{"compound": "zinc thiochromite", "space_group": "I4₁/amd, No. 141", "system": "substitutional As on the S site (As(S)), 1 in 16", "method": "DFT (PBE)", "lattice constant a [Å]": 7.116, "lattice constant c [Å]": 10.02, "mean distance from the doped site to its 4 nearest neighbours [Å]": 2.456, "change in volume per atom [%]": 0.400}
{"compound": "Si₂C₃", "space_group": "I4̄m2, No. 119", "method": "GFN1-xTB (tight binding)", "computed widest gap near the Fermi level [eV]": 1.806, "computed gap between filled and empty levels [eV]": 1.806}
{"compound": "Cd5HgS6", "space_group": "P3m1", "system": "neutral Cd vacancy (site 3 of 5), 36-atom cell, from the pure elements", "method": "r2SCAN meta-GGA", "formation energy [eV]": 4.4}
{"compound": "2H-SnS2", "space_group": "P-3m1", "system": "sheet, 1 layer", "method": "PBE+D3(BJ)", "mean electron effective mass [m_e]": 0.38}
{"compound": "Cd₃S₂Se", "space_group": "P3m1, No. 156", "method": "PBE+D3(BJ)", "computed widest gap near the Fermi level [eV]": 0.797, "computed gap between filled and empty levels [eV]": 0.797}
{"compound": "(100) Ru₅Ni surface", "space_group": "Pmn2₁, No. 31", "system": "5.4 Å film", "method": "PET-OMat-S (machine-learned potential)", "surface energy [J/m2]": 3.0}
{"compound": "TaWS₂Se₂", "space_group": "P3m1, No. 156", "system": "substitutional As on the Se site (As(Se)) (next to 3 Ta), 25% As", "method": "PBE+D3(BJ)", "density of states within about 0.4 eV of the Fermi level [states/eV per atom]": 0.393}
{"compound": "ordered In₀.₅GaAl₀.₅O₃", "space_group": "R3, No. 146", "system": "substitutional Zn on the In site (Zn(In)), 1 in 4", "method": "DFT-LDA", "remark": "doubtful", "net spin moment of the cell [μB]": 1}
{"compound": "(001) PdSn₄ surface", "space_group": "Ccce, No. 68", "system": "9.6 Å film", "method": "DFT (PBEsol)", "density of states within about 0.2 eV of the Fermi level [states/eV per atom]": 0.507}
{"compound": "BaAgBi", "space_group": "P63/mmc", "system": "Rb substituting for Ba, 1 in 8", "method": "PET-OMAD-S+D3(BJ) (machine-learned potential)", "substitution energy [eV]": 1.6}
{"compound": "gallium monosulfide", "system": "two-dimensional structure", "method": "HSE06@PBE", "computed widest gap near the Fermi level [eV]": 3.235, "computed gap between filled and empty levels [eV]": 3.235}
{"compound": "ordered WS₁.₂₅Se₀.₇₅", "space_group": "Cm, No. 8", "method": "rVV10", "computed widest gap near the Fermi level [eV]": 0.916, "computed gap between filled and empty levels [eV]": 0.916}
{"compound": "(101̄0) Hf₃CN₂ surface", "space_group": "P3̄m1, No. 164", "system": "11.2 Å film", "method": "PET-OMAD-S (machine-learned potential)", "surface energy [J/m2]": 3.0}
{"compound": "(001) MnP-type chromium monophosphide surface", "space_group": "Pnma, No. 62", "system": "11.8 Å film", "method": "DFT (PBEsol)", "remark": "doubtful", "density of states within about 0.2 eV of the Fermi level [states/eV per atom]": 1.016}
{"compound": "ScInGa₂O₆", "space_group": "P3m1, No. 156", "system": "neutral O monovacancy (V(O)) (next to 1 Ga and 3 In), 30-atom cell, from the pure elements", "method": "DFT (PBE)", "remark": "doubtful: it includes the strain energy of another functional's geometry", "formation energy [eV]": 4.2}
{"compound": "1T-hafnium disulphide", "system": "two-dimensional structure, 5 layers", "method": "HSE06@PBE", "electron affinity [eV]": 4.9}
{"compound": "B2 ScCu", "method": "DFT-LDA", "density of states within about 0.4 eV of the Fermi level [states/eV per atom]": 0.817}
{"compound": "TaWSSe3", "space_group": "P3m1", "system": "neutral S vacancy, 24-atom cell, from the pure elements", "method": "PBE+D3(BJ)", "formation energy [eV]": 4.0}
{"compound": "CdHfCl6", "space_group": "R3", "method": "PBE+D3(BJ)", "remark": "doubtful", "mean electron effective mass [m_e]": 1.39}
{"compound": "SnCuPF", "space_group": "P4/mmm, No. 123", "system": "neutral Cu monovacancy (V(Cu)), 32-atom cell, from the pure elements", "method": "DFT (PBE)", "formation energy [eV]": -0.2}
{"compound": "PtPdGeSi", "space_group": "Pmn2₁, No. 31", "method": "DFT (PBE)", "formation energy [eV/atom]": -0.5}
{"compound": "(112̄0) In₂NP surface", "space_group": "P3m1, No. 156", "system": "5.7 Å film", "method": "DFT (PBEsol)", "ionization energy [eV]": 5.2}
{"compound": "MgGeN2", "space_group": "R-3m", "system": "C substituting for N, 1 in 14", "method": "DFT (PBEsol)", "lattice constant a [Å]": 2.987, "lattice constant c [Å]": 14.88, "mean distance from the doped site to its 6 nearest neighbours [Å]": 2.146, "change in volume per atom [%]": 1.271}
{"compound": "α-magnesium sulphate", "system": "neutral S monovacancy (V(S)), 36-atom cell", "method": "DFT (PBEsol)", "computed widest gap near the Fermi level [eV]": 3.848, "computed gap between filled and empty levels [eV]": 3.848}
{"compound": "Ta₄NbVN₆", "space_group": "P3, No. 143", "method": "r2SCAN meta-GGA", "density of states within about 0.4 eV of the Fermi level [states/eV per atom]": 0.165, "energy of mixing from Ta5VN6 and Nb5VN6 in the P-6 structure [meV/atom]": -3.117}
{"compound": "ordered W₀.₂₅Mo₀.₇₅Te₂", "space_group": "Imm2, No. 44", "system": "neutral Mo monovacancy (V(Mo)) (site 1 of 2), 24-atom cell, from the pure elements", "method": "rVV10", "formation energy [eV]": 2.7}
{"compound": "ordered Zr₀.₂₅Hf₀.₇₅O₂", "space_group": "C2/m, No. 12", "method": "optB88-vdW", "formation energy [eV/atom]": -3.8}
{"compound": "CdHg4S5", "space_group": "I-4m2", "system": "neutral S vacancy (site 3 of 3), 30-atom cell, from the pure elements", "method": "DFT (PBEsol)", "formation energy [eV]": 2.0}
{"compound": "ordered In₀.₄Ga₀.₄Al₀.₂P", "space_group": "Cm, No. 8", "method": "DFT (PBEsol)", "remark": "without LO-TO splitting", "highest zone-center phonon frequency [cm-1]": 418}
{"compound": "NbWS₂Se₂", "space_group": "P6̄m2, No. 187", "system": "substitutional I on the Se site (I(Se)), 1 in 8", "method": "PBE+D3(BJ)", "lattice constant a [Å]": 3.298, "lattice constant c [Å]": 12.29, "mean distance from the doped site to its 3 nearest neighbours [Å]": 2.732, "change in volume per atom [%]": 0.594}
{"compound": "(001) C49 titanium disilicide surface", "system": "8.9 Å film", "method": "optB88-vdW", "remark": "doubtful: it includes the strain energy of another functional's geometry", "surface energy [J/m2]": 1.7}
{"compound": "ScGaTa₂O₈", "space_group": "Cm, No. 8", "method": "DFT (PBE)", "mean distance from Sc to its 7 nearest neighbours [Å]": 2.297, "mean distance from Ga to its 7 nearest neighbours [Å]": 2.287}